Formula	Symmetry	Case	Functional	Remark	Formation enthalpy [eV]
Mo3TiSTe7	Pm, #6	neutral Mo-on-Te antisite defect (site 4 of 7), 24-atom cell, from the pure elements	r²SCAN+rVV10	-	4.2
OsCs2O2F4	C2/m, #12	neutral O monovacancy, 36-atom cell, from the pure elements	SevenNet-l3i5 (machine-learned potential)	-	2.7
In2MoSbO8	Cmmm, #65	neutral O monovacancy (next to 1 In, 1 Mo and 1 Sb), 24-atom cell, from the pure elements	HSE06 hybrid DFT	not the ground state; doubtful	3.6
Ga3In2As3Sb2	I-4m2, #119	neutral Ga monovacancy (next to 4 Sb), 30-atom cell, from the pure elements	OFR2	doubtful: it includes the strain energy of another functional's geometry	2.6
ZnCaBaTe3	Cmcm, #63	neutral Zn monovacancy, 36-atom cell, from the pure elements	r2SCAN meta-GGA	-	2.5
HgCu2SiSe2Te2	Fmm2, #42	neutral Hg-on-Si antisite defect, 32-atom cell, from the pure elements	MS0	doubtful: it includes the strain energy of another functional's geometry	0.5
AlAg12Mg3	P4/mmm, #123	neutral Al-on-Mg antisite defect (site 2 of 2), 32-atom cell, from the pure elements	r2SCAN meta-GGA	-	0.4
Ga8N7P	Cm, #8	neutral N monovacancy (site 4 of 5), 32-atom cell, from the pure elements	r2SCAN meta-GGA	-	3.1
Cu4Sc2YMg	R-3m, #166	neutral Sc monovacancy, 32-atom cell, from the pure elements	PET-MAD-S 1.6 (machine-learned potential)	-	2.0
RhRu5	P-6m2, #187	neutral N interstitial, 54-atom cell, Rh-rich	r2SCAN meta-GGA	doubtful	2.1
NbAlO4	C2/c, #15	neutral H interstitial, 24-atom cell, from the pure elements	rev-vdW-DF2	doubtful: it includes the strain energy of another functional's geometry	1.1
Zr4ScSe8	R-3m, #166	neutral Se monovacancy (4-fold site), 26-atom cell, from the pure elements	PET-OMAD-S (machine-learned potential)	-	3.7
HgMg3S4	Cmmm, #65	neutral S monovacancy (next to 1 Hg and 5 Mg), 32-atom cell, from the pure elements	MS0	doubtful: it includes the strain energy of another functional's geometry	1.3
MnCsTe2	P-1, #2	neutral Li interstitial, 32-atom cell, from the pure elements	PET-OMat-S (machine-learned potential)	-	-0.7
Ba3Au2Zn2P4	P-3m1	neutral Ba vacancy (next to 6 Au and 6 P), 33-atom cell, from the pure elements	r2SCAN meta-GGA	-	3.5
Ti5HfC3	C2/m, #12	neutral C monovacancy (site 4 of 4), 36-atom cell, from the pure elements	DFT (PBEsol)	-	2.6